First-principles data

compound	symmetry	system	method	result
IrPt2Cu3	P3m1	-	AM05	density of electronic states g(E) within roughly 0.4 eV on either side of the Fermi level 0.821 states/eV per atom; spin polarisation of the electronic states near the Fermi level -2.22 %; largest atomic spin magnetic moment 0.301 μ_B
NiPtAg2Cu4	P4/mmm	2 + 2 superlattice	DFT (LDA)	density of electronic states g(E) within roughly 0.4 eV on either side of the Fermi level 0.406 states/eV per atom
ordered Ta₀.₅Nb₀.₅N	P-6m2	-	AM05	density of electronic states g(E) within roughly 0.4 eV on either side of the Fermi level 0.097 states/eV per atom
SrCaScReO₆	R-3m	2 + 2 superlattice	DFT (PBEsol)	density of electronic states g(E) within roughly 0.4 eV on either side of the Fermi level 0.395 states/eV per atom
MnFeCo₂Pt₂Ni₂	Pmmm	1 + 1 superlattice	DFT (r2SCAN)	density of electronic states g(E) within roughly 0.4 eV on either side of the Fermi level 0.656 states/eV per atom; spin polarisation of the electronic states near the Fermi level -47.75 %; largest atomic spin magnetic moment 3.736 μ_B
hafnium zirconium titanium nitride (HfZrTi₂N₄)	Cm	1 + 1 superlattice	DFT (PBE)	density of electronic states g(E) within roughly 0.4 eV on either side of the Fermi level 0.400 states/eV per atom
TiMo2RuCN	Pmm2	2 + 2 superlattice	DFT (PBEsol)	density of electronic states g(E) within roughly 0.4 eV on either side of the Fermi level 0.572 states/eV per atom
Zr₂Ti₂NbWN₆	P3m1	1 + 1 superlattice	DFT (PBE)	density of electronic states g(E) within roughly 0.4 eV on either side of the Fermi level 0.433 states/eV per atom